First-principles data

With PBEsol+DMFT, we obtain for Ni2LaMgAs2 (P-3m1, trigonal) a maximum long-time d-shell magnetic moment in the paramagnetic phase of 0.079 μB, a largest equal-time local magnetic moment of any d shell of 0.940 μB and a quasiparticle mass renormalization of 1.255. With DFT-HSE06, we obtain for GaAu5CaGe (Imm2, orthorhombic) (remark: doubtful: it includes the strain energy of another functional's geometry) a ΔH_mix relative to CaAu5Ga2 (Immm) and CaAu5Ge2 (Immm) of 1.253 meV/atom. Calculations on a (001) thin film of Ni6CoHf2 (thickness: approx. 12 Å, indexing: ordered cell, substitution: Ru for outermost Ni) with DFT-HSE06 yield an electron work function of 5.14 eV. With DFT-PBEsol, we obtain for BiScO4 (P2/c, monoclinic) an enthalpy of formation of -2.02 eV per atom. With DFT-HSE06, we obtain for LaPt2B2C (I4/mmm) a calculated band gap E_g of 0.00 eV. Measurements on it find a band gap of 0 eV (LuNi2B2C type, a metal, no gap). Calculations on an isolated sheet of 4H-lead(II) iodide (layer number N = 1) with rev-vdW-DF2 yield an EA of 3.98 eV. With PET-MAD-S 1.6 (machine-learned potential), we obtain for a neutral S-on-Se antisite (site 2 of 2) in Pb5S2Se2Te (Cm) (30-atom cell, from the pure elements) a formation energy of 0.00 eV. Calculations on Sb substituting for Se (next to 2 Mg and 2 Zn) in Mg3Zn3S4Se2 (Cm) (1 in 6) with evGW0@r²SCAN yield a calculated largest eigenvalue gap in the neighborhood of the Fermi level of 1.626 eV and a calculated energy gap between occupied and unoccupied states of 1.626 eV. Calculations on the (100) Al3Co4Ta surface (I4/mmm, tetragonal) (6.1 Å slab) with DFT-PBEsol yield a specific surface energy of 2.30 J/m^2. With DFT (LDA), we obtain for a neutral H interstitial in Ca3N (P63/mcm) (24-atom cell, Ca-rich) (remark: doubtful: it includes the strain energy of another functional's geometry) a formation energy of -0.74 eV. Calculations on molybdenum replacing manganese in AlCo4Mn2Ge (R-3m, rhombohedral) (site fraction 1/8) with DFT-r2SCAN yield a ΔE_sub of 0.39 eV. With DFT-r2SCAN, we obtain for tin replacing antimony (next to 1 Ga and 3 In) in Ga6In2As5Sb3 (P3m1, trigonal) (site fraction 1/9) a ΔE_sub of 0.54 eV.